Computed values

HLE17 predicts that the (10-10) surface of MoVC2 [P-3m1] (9.9 Å film) has an electronic DOS in a window of about ±0.2 eV centered on the Fermi energy of 0.716 states/eV per atom. PBEsol gives the (101̄0) facet of Ta₄Nb₅ [P3̄m1, no. 164] (12.0 Å thick film) an electronic DOS in a window of about ±0.2 eV centered on the Fermi energy of 1.308 states/eV per atom.